Calculated properties

* amorphous HfO2 with 6.7 OH per nm², reaction HfCl4 → HfCl3* + Cl* at a full inhibitor layer of benzoic acid (bound by PhCOOH + OH* → C7H5O2* + H2O; 5.0 per nm²), less one molecule per cell,, 1.19 nm² cell: rev-vdW-DF2//r²SCAN+rVV10 (remark: not checked against measurements; one patch of a glass that a learned potential made) energy change of reaction from isolated reactants to adsorbed products -0.27 eV
* amorphous SiO2 with 4.1 OH per nm², reaction C4H7O2* + H2O → nPrCOOH + OH* at a full inhibitor layer of butanoic acid (bound by nPrCOOH + OH* → C4H7O2* + H2O; 3.4 per nm²), 1.45 nm² cell: rev-vdW-DF2//r²SCAN+rVV10 (remark: r2SCAN+rVV10 missed its lab check on layers' densities and losses; one patch of a glass that a learned potential made; the slab has a lower form) energy change of reaction from isolated reactants to adsorbed products -0.77 eV, reaction energy including product desorption, relative to the separated reactants 0.31 eV, ΔE_rxn (separated reactants → separated products, surface annealed) 0.13 eV, by-product desorption energy 1.08 eV
* clean (0001) surface of ruthenium, reaction SiH2(NEt2)2 → C8H21N2Si* + H* (by C-H scission; SiH2(NEt2)2 = bis(diethylamino)silane) at a full inhibitor layer of butanethiol (bound by BuSH → C4H9S* + ½ H2; 5.7 per nm²), 1.57 nm² supercell: rev-vdW-DF2//r²SCAN+rVV10 (remark: not checked against measurements; the inhibitors move aside, over an unknown barrier) energy change of reaction from isolated reactants to adsorbed products 2.36 eV
* bare TiN(100), reaction [CH3O3S]* + Ru(tmm)(CO)3 → [CH3O3S]Ru(tmm)(CO)2* + CO (Ru(tmm)(CO)3 = tricarbonyl(trimethylenemethane)ruthenium) at a full inhibitor layer of methanesulfonic acid (bound by MeSO3H → CH3SO3* + ½ H2; 5.6 per nm²), less one molecule per cell,, 1.78 nm² cell: r²SCAN+rVV10 (remark: not checked against measurements; its electronic state is in doubt) energy change of reaction from isolated reactants to adsorbed products 0.16 eV
* clean (110) surface of tungsten, reaction Hf(NMe2)4 → C8H23HfN4* + H* (by C-H scission; Hf(NMe2)4 = tetrakis(dimethylamido)hafnium) at a full inhibitor layer of phenylphosphonic acid (bound by PhPO3H2 → PC6H6O3* + ½ H2; 2.0 per nm²), 1.48 nm² supercell: optB88-vdW//r²SCAN+rVV10 (remark: not checked against measurements; other bonds change too) energy change of reaction from isolated reactants to adsorbed products -1.84 eV